{"compound": "Zn4GeTe5", "space_group": "I-4", "method": "DD-RSH-CAM with spin-orbit coupling", "theoretical excess of the least direct gap over the band gap by DD-RSH-CAM [eV]": 0.33}
{"compound": "ZnInGaSnAs2P2", "space_group": "P-421m", "method": "DD-RSH-CAM with spin-orbit coupling", "theoretical excess of the least direct gap over the band gap by DD-RSH-CAM [eV]": 0.00}
{"compound": "KAg2SbS4", "space_group": "I-42m", "method": "DD-RSH-CAM with spin-orbit coupling", "theoretical excess of the least direct gap over the band gap by DD-RSH-CAM [eV]": 0.83}
{"compound": "Li3BN2", "space_group": "P42/mnm", "method": "DD-RSH-CAM", "theoretical excess of the least direct gap over the band gap by DD-RSH-CAM [eV]": 0.55}